DFT results

r2SCAN gives HfSn3O8 (space group C222) a volume per atom of 14 Å3/atom. r2SCAN predicts that Pt2Sn5 (space group R-3m) has a lattice parameter a of 4.579 angstrom, a lattice parameter c of 27.46 angstrom, a density ρ of 9.825 g/cm3 and an average nearest-neighbor distance of 2.792 angstrom. MACE-MPA-0 (machine-learned potential) predicts that In4BAs4Sb (space group R3m) has a min. optical phonon freq. at Γ (imag. as negative) of 28.26 cm^-1. HSE06 predicts that Tm2O2Te (space group P-3m1) (remark: doubtful: the run may have ended in a false, metastable or unconverged electronic or spin state) has a calculated band-gap energy of 0.0 eV. MS-PBEl gives Pd2Si3Ge (space group Pn-3m) (remark: doubtful: it includes the strain energy of another functional's geometry) an E_form of -0.2 eV/atom. PBEsol predicts that Rb2SrSn2S4 (space group C2/m) (+1% biaxial strain in the (001) plane) (remark: doubtful) has a hole effective mass (harmonic mean over directions) of 0.528 mₑ. r2SCAN predicts that MgCdZn4Se6 (space group Cm) has an electron band mass of 0.14 mₑ. PBEsol predicts that Sc3Pb7 (space group Cmmm) has a compression modulus of 59 GPa. PBEsol gives MgLa2O4 (space group Cmce) a volume per atom of 14 Å3/atom. r2SCAN+D3(BJ) predicts that TaNbI6Br2 (space group C2) (-0.75% strain applied along the [010] axis) (remark: doubtful) has a hole effective mass (harmonic mean over directions) of 0.716 mₑ. SevenNet-0 (machine-learned potential) predicts that Y2Pt4ZnPb3 (space group P-4m2) (remark: without LO-TO splitting) has a top zone-centre optical mode of 172 cm^-1. OFR2 gives MgCd2Hg2Te5 (space group C2/m) (remark: doubtful: it includes the strain energy of another functional's geometry) an E_form of -0.3 eV/atom.